At the HSE06 hybrid DFT level, RbKAuAs (space group Ama2) shows a mean electron mass of 0.33 electron masses.